Simulation summary

Formula	Symmetry	Functional	Magnetic moment [Bohr magnetons per atom]
monoclinic Ge₄AsTe₅	C2/m, No. 12	r2SCAN+rVV10	0.0
HfIr2B2	Fddd	r2SCAN	0.0
Cs2PdBr5	I4/mmm	HSEsol	0.0
tetragonal HfAl₂O₄Cl₂	I4/mmm, No. 139	r2SCAN	0.0
rock-salt LaTe	Fm-3m	PBEsol	0.0
orthorhombic intermetallic Rh₃Zn₅	Pnma, No. 62	r2SCAN+rVV10	0.0
tetragonal lutetium ruthenium silicide LuRu₂Si₂	I4/mmm, No. 139	r2SCAN	0.0
orthorhombic Fe₈Ba₃Ge₃As₅	Amm2, No. 38	r2SCAN	0.0